First-principles data

ordered Cd0.5Zn0.5S (space group #156)
functional: DFT (PBEsol)
elastic constant C33: 126.0 GPa
elastic constant C44: 19.80 GPa
Poisson's ratio (Hill average): 0.344
longitudinal speed of sound in a polycrystal: 4.630 km/s
transverse speed of sound in a polycrystal: 2.259 km/s
elastic Debye temperature: 269.8 K

cubic zinc(II) sulfide
functional: DFT (PBEsol)
lattice constant a: 5.353 Å
density: 4.220 g/cm³
mean distance to the nearest neighbour: 2.318 Å
mean distance from Zn to its 4 nearest neighbours: 2.318 Å
measured: a = 5.436 Å (β (zincblende)), density = 4 g/cm³ (sphalerite, 298 K)

Al2 In1 N3 (space group #119)
functional: DFT (PBEsol)
shear modulus (Hill average): 87.69 GPa
Young's modulus (Hill average): 225.9 GPa
elastic constant C11: 329.8 GPa
elastic constant C12: 61.16 GPa
elastic constant C13: 146.1 GPa

Al1 In2 N4 Sc1 (space group #166)
functional: DFT (PBEsol)
static dielectric constant: 38.1

Hf1 N4 Nb2 Zr1 (space group #119)
functional: DFT (PBEsol)
bulk modulus: 303 GPa

La1 Mg1 (space group #221), keeping the MgY lattice
functional: DFT (PBEsol)
remark: doubtful
phonon-limited resistivity at 300 K: 32.4 μΩ cm

WSi (space group P-6m2)
functional: DFT (PBE)
density of states within about 0.2 eV of the Fermi level: 0.327 states/eV per atom
mean Fermi velocity: 4.827 10⁵ m/s
Drude plasma energy (mean over directions): 3.784 eV
Drude plasma energy (in the basal plane): 3.436 eV
Drude plasma energy (along c): 4.397 eV
resistivity times mean free path, ρλ (mean over directions): 17.95 10⁻¹⁶ Ω m²

Ga3AlP4 (space group P-43m)
functional: DFT (PBEsol)
electron effective mass: 0.32 electron masses